According to DFT-PBEsol, a neutral vacant Ge site (Va_Ge) in orthorhombic HfTiGe2O8 in Immm (36-site supercell, all Δμ = 0 relative to the elemental phases) has a formation energy of 11.14 eV. At the optB88-vdW level, a (110) film of ScS (about 11 Å thick, with La for the outermost Sc) shows a N(E) within ~0.2 eV of E_F of 0.723 states/eV per atom. According to DFT (LDA), tetragonal ordered Zn0.5Cd0.5Te in P-4m2 has a Hill-averaged shear modulus G_H of 19.66 GPa, a Hill-averaged Young's modulus of 52.20 GPa, an enthalpy of mixing ΔH_mix from the F-43m end members CdTe and ZnTe of 10.80 meV/atom, a Poisson's ratio (Voigt–Reuss–Hill average) of 0.328, a longitudinal sound speed in the polycrystalline material of 3.565 km/s and a polycrystalline shear wave velocity of 1.806 km/s. According to DFT (LDA), a neutral vacant Ga site (Va_Ga) (site 2 of 2) in monoclinic ordered Ga0.5Al0.5P in Cm (32-site supercell, all Δμ = 0 relative to the elemental phases) has a formation energy of 4.38 eV. According to DFT (LDA), a two-dimensional (2D) nanosheet of rhombohedral SnSb2Te4 in R-3m (2-layer slab) has a CBM depth below vacuum of 4.46 eV. At the DFT-PBEsol level, neutral antisite Pt on the Se sublattice (Pt_Se) in trigonal PtSeTe in P3m1 (simulation box of 27 atoms) shows a N(E) within ~0.4 eV of E_F of 0.305 states/eV per atom. At the DFT-PBE level, a (100) surface slab of WGeSi (thickness ~8 Å, Ta replacing the outermost Ge atoms) shows a N(E) within ~0.2 eV of E_F of 0.689 states/eV per atom. According to MEAM (force field), the rhombohedral iron palladium(10-10) surface in R-3m (film thickness 4.7 Å) has a surface energy γ of 1.95 J m-2. At the HSE06@PBE level, the cubic rubidium fluoride(001) surface in Fm-3m (film thickness 10.9 Å) shows a CBM depth below vacuum of 0.62 eV. According to PET-MAD-S 1.6 (machine-learned potential), the (11-20) surface of SrSi2 in R-3m (5.8 Å film) has a surface energy γ of 0.87 J m-2. At the DFT-PBEsol level, orthorhombic ordered Ta0.5Nb0.5 in Cmmm shows a N(E) within ~0.2 eV of E_F of 1.383 states/eV per atom and a Fermi velocity averaged over the Fermi surface of 5.442 10⁵ m/s. At the HSE06@PBE level, antifluorite lithium selenide shows a theoretical VBM–CBM gap of 3.78 eV. According to DFT-r2SCAN, the B1 sodium hydride(001) surface (film thickness 21.5 Å) has a theoretical VBM–CBM gap of 3.83 eV. At the DFT-r2SCAN level, the orthorhombic WMoGeSi3(010) surface in Amm2 (film thickness 4.6 Å) shows a N(E) within ~0.2 eV of E_F of 0.605 states/eV per atom. According to DFT-PBEsol, the rocksalt indium nitride(110) surface (film thickness 8.2 Å) has a work function Φ of 4.56 eV. According to DFT-PBEsol, the monoclinic Ti3CN2(010) surface in C2/c (film thickness 13.5 Å) has a work function Φ of 3.70 eV. In the lab, ZrSi2 (Cmcm) shows a work function of 3.95 eV. At the DFT-PBEsol level, the orthorhombic zirconium disilicide(110) surface in Fddd (film thickness 11.0 Å) shows a work function Φ of 3.52 eV. At the GFN1-xTB (tight binding) level, monoclinic ordered Sn0.2Si0.8C in Cm shows a volume per atom of 11.6 Å3/atom. According to vdW-DF-C09, neutral antisite Te on the Mo sublattice (Te_Mo) in hexagonal TaMoTe4 in P-6m2 (simulation box of 24 atoms) (remark: doubtful) has a N(E) within ~0.4 eV of E_F of 0.681 states/eV per atom. At the DFT-r2SCAN level, the (001) surface of CsSeO4 in I41/amd (3.6 Å film) shows a work function Φ of 7.68 eV. According to optB88-vdW, a Si-for-Ge substitution (Si_Ge) in tetragonal IrPdGe in P4/nmm (1 of 8 replaced) (remark: doubtful: it includes the strain energy of another functional's geometry) has a substitutional energy of -0.90 eV. According to SevenNet-0 (machine-learned potential), hexagonal SiAs2O7 in P63/m has a heat of formation of -1.56 eV atom⁻¹. According to DFT (LDA), the rhombohedral AgInSSe(11-20) surface in R3m (film thickness 7.7 Å) (remark: doubtful: it includes the strain energy of another functional's geometry) has a surface energy γ of 0.49 J m-2. At the DFT-HSE06 level, the rhombohedral YLuSe2F2(11-20) surface in R-3m (film thickness 8.1 Å) shows a theoretical VBM–CBM gap of 3.24 eV. At the PET-MAD-S 1.6 (machine-learned potential) level, PbSiGe18 in Pm shows a volume per atom of 23.7 Å3/atom. According to DFT-PBE, Au2P3TeI2 in Pm has a heat of formation of 0.04 eV atom⁻¹. At the DFT-PBEsol level, Mg4CdO5 in Immm shows a theoretical VBM–CBM gap of 2.27 eV. According to PBE+D3, a Si-for-B substitution (Si_B) in rhombohedral InAl2BSb4 in R3m (1 of 4 replaced) has a N(E) within ~0.4 eV of E_F of 0.104 states/eV per atom. According to BLYP, the rocksalt scandium phosphide(001) surface in Fm-3m (film thickness 13.3 Å) has a work function Φ of 4.13 eV. At the PET-MAD-S 1.6 (machine-learned potential) level, a neutral Ti-on-Ta antisite in TaWTiN3 in P3 (36-atom cell, from the pure elements) shows a formation energy of -0.96 eV. According to DFT-PBE, monoclinic ordered W0.25Mo0.75S2 in Pm has a theoretical smallest valence-to-conduction band gap at the same k-point of 1.212 eV. According to DFT-PBEsol, rhombohedral In4GaPAs4 in R3m has a C44 of 25.53 GPa.